{"formula": "Cl7O5Os3Rb2", "sg": "C2/c", "case": "neutral O-site vacancy, lattice site 4a (0 0 0), μ_O at the O-rich limit", "xc": "r2SCAN", "unrelaxed defect formation energy [eV]": 4.26, "change in net magnetic moment [μB]": 2.1}
{"formula": "B6Ho2Ru", "sg": "Pbam", "case": "neutral Ru-site vacancy, Ru-rich growth conditions", "xc": "r2SCAN", "unrelaxed defect formation energy [eV]": 3.81, "ΔM_tot (excluding 4f moments) [μB]": 0.0}
{"formula": "Ga2LaPd2Y", "sg": "P-3m1", "case": "neutral Y-site vacancy, Y-rich growth conditions", "xc": "r2SCAN", "unrelaxed defect formation energy [eV]": 3.55, "change in net magnetic moment [μB]": 0.0}
{"formula": "dehydroxylated pyrophyllite (Al2Si4O11)", "sg": "P-1", "case": "neutral O vacancy, site 1a at 0 0 0, O-rich", "xc": "r²SCAN+rVV10", "unrelaxed defect formation energy [eV]": 6.69, "change in net magnetic moment [μB]": 0.0}
{"formula": "LaNi2Si2", "sg": "I4/mmm", "case": "neutral La vacancy, La-rich", "xc": "r2SCAN", "unrelaxed defect formation energy [eV]": 4.80, "change in net magnetic moment [μB]": 0.0}
{"formula": "argutite (germanium oxide)", "case": "neutral O-site vacancy, O-rich growth conditions", "xc": "r2SCAN", "unrelaxed defect formation energy [eV]": 5.28, "change in net magnetic moment [μB]": 0.0}
{"formula": "delta-gallium(II) selenide", "case": "neutral Se-site vacancy, lattice site 2a (0 0 0.21), μ_Se at the Se-rich limit", "xc": "r²SCAN+rVV10", "unrelaxed defect formation energy [eV]": 3.52, "change in net magnetic moment [μB]": 0.0}
{"formula": "Ca2Nb2O7", "sg": "P21", "case": "neutral Nb vacancy, site 2a at 0.41 0.44 0.17, Nb-rich", "xc": "r2SCAN", "unrelaxed defect formation energy [eV]": 19.06, "change in net magnetic moment [μB]": 1}
{"formula": "Ruddlesden-Popper barium orthostannate", "sg": "I4/mmm", "case": "neutral O-site vacancy, O-rich growth conditions, 4c site at fractional coordinates (0, 0.5, 0)", "xc": "r2SCAN", "unrelaxed defect formation energy [eV]": 5.00, "change in net magnetic moment [μB]": 0.0}
{"formula": "GaIn4", "sg": "P4/nbm", "case": "neutral In-site vacancy, In-rich growth conditions", "xc": "r2SCAN", "unrelaxed defect formation energy [eV]": 0.58}
{"formula": "BaPd5", "sg": "P6/mmm", "case": "neutral Ba-site vacancy, Ba-rich growth conditions", "xc": "r2SCAN", "unrelaxed defect formation energy [eV]": 5.27, "change in net magnetic moment [μB]": 0.0}
{"formula": "La2SiO5", "sg": "P21/c", "case": "neutral O vacancy, site 4e at 0.41 0.74 0.05, O-rich", "xc": "r2SCAN", "unrelaxed defect formation energy [eV]": 6.10, "change in net magnetic moment [μB]": 0.0}